DFT results

CsRbTe (F-43m) was studied in r²SCAN, where its volume equals 56.3 Å³ per atom.